DFT results

| Formula | System | Theory | Remark | Zinc-67 quadrupolar coupling C_Q [MHz] |
|---|---|---|---|---|
| low-density a-InGaZnO4 model with ρ = 5.53 g·cm⁻³ | Zn atom (bonded to 4 O; 3.52 Å from the defect) at an O vacancy holding one H (charge +1; as H on metal; the missing O was bonded to 1 In and 2 Ga; nearest metals Ga at 1.7 Å, In at 2.2 Å, Ga at 2.5 Å, Zn at 3.0 Å and Ga at 3.5 Å) | LAK on r2SCAN geometries | such values missed their lab check; a learned potential made the glass | -15.1 |